We ran r²SCAN+rVV10 on P-3m1 SrZn2P2(10-11) on C2/c GdNbO4(110) and found that its interfacial work of separation is 0.827 J m-2, its shortest nearest-neighbor distance across the interface is 2.07 Å and its interface dipole (ID) is 1.32 eV.

We ran r²SCAN+rVV10 on a film of Sc₂S₃ (001) on hexagonal MoTe₂ (0001) and found that its interfacial work of separation is 0.362 J m-2, its shortest nearest-neighbor distance across the interface is 3.30 Å and its interface dipole (ID) is 0.386 eV.

When a film of WB₂ (0001) on Cu (111), fit 3 is calculated with r²SCAN+rVV10, the interfacial work of separation is 4.31 J m-2, the shortest nearest-neighbor distance across the interface is 2.48 Å and the V_CPD is -0.0397 eV.

When P-6m2 WC(11-20) on F-43m GaN(110), fit 2 is calculated with r²SCAN+rVV10 (remark: this method failed a lab check: work of separation), the interfacial work of separation is 2.32 J m-2.